Calculations on orthorhombic LiFeF4 in No. 65 (uniaxial [100] strain of +0.8%) with LDA+U yield a magnetic moment of 0.00 μB/atom.
Calculations on tetragonal VGaFe2 in No. 123 (fixed VGaRu2 cell) with PBEsol yield a magnetic moment of 0.00 μB/atom.
With r2SCAN, we obtain for D03 Mn3Ga a magnetic moment of 0.95 μB/atom. Experiment gives Mn3Ga (cubic D0_3, Fm-3m) a saturation moment per atom of 0.133 μB (film, 300 K, on V-buffered MgO, possible atomic disorder).
Calculations on rhombohedral LaCo2Al in No. 166 (fixed LaPd2Al cell) with AM05+SOC yield a magnetic moment of 0.38 μB/atom.
Calculations on ZrCo2In in Immm with PBEsol yield a magnetic moment of 0.26 μB/atom.
Calculations on Ba2CoSbO6 in Fm-3m with r2SCAN (remark: not the ground state) yield a magnetic moment of 0.40 μB/atom.
With WC, we obtain for cubic HfFe4Pd in No. 216 a magnetic moment of 1.37 μB/atom.
With PBEsol, we obtain for MnNbPt2 in P4/mmm a magnetic moment of 0.48 μB/atom.
Calculations on EuScZn4 in Pmmm with SOGGA11 yield a magnetic moment of 1.15 μB/atom.
Calculations on hexagonal ordered NdNiGe0.5Si0.5 in No. 187 with PBEsol yield a magnetic moment of 1.01 μB/atom.
Calculations on trigonal Cr2MoRh9 in No. 164 with HSE06 yield a magnetic moment of 0.39 μB/atom.
Calculations on rhombohedral CsAg2CeCl6 in No. 146 with PBEsol yield a magnetic moment of 0.10 μB/atom.
With PBEsol, we obtain for Fe2Rh4SnPb in Cmmm a magnetic moment of 0.95 μB/atom.
Calculations on tetragonal CuNi2Co3 in No. 123 with WC yield a magnetic moment of 1.05 μB/atom.
With HSE06, we obtain for monoclinic RbFeS2 in No. 15 (fixed RbFeSe2 cell) a magnetic moment of 0.00 μB/atom.
Calculations on trigonal HfRePtSe6 in No. 156 with mBEEF yield a magnetic moment of 0.18 μB/atom.
With PBEsol, we obtain for TiNiIrSn in I-4m2 a magnetic moment of 0.23 μB/atom.
Calculations on cubic MnAu2Ga in No. 225 with r2SCAN yield a magnetic moment of 1.07 μB/atom.
With HSE06, we obtain for tetragonal AuFe2Zn in No. 123 a magnetic moment of 1.54 μB/atom.
Calculations on tetragonal Co4NiPd3Si4 in No. 121 (fixed Pt4NiPd3Si4 cell) with LDA yield a magnetic moment of 0.17 μB/atom.
Calculations on cubic CdMnCr4Se8 in No. 216 with PBEsol yield a magnetic moment of 1.21 μB/atom.
With LDA+SOC, we obtain for SrPbFeTaO6 in F-43m (remark: not the ground state) a magnetic moment of 0.45 μB/atom.
Calculations on TiTaCoAl5 in P4/mmm (on the lattice of TiTaNbAl5) with WC yield a magnetic moment of 0.30 μB/atom.
With PBEsol, we obtain for trigonal TiRe3S6Te2 in No. 156 a magnetic moment of 0.00 μB/atom.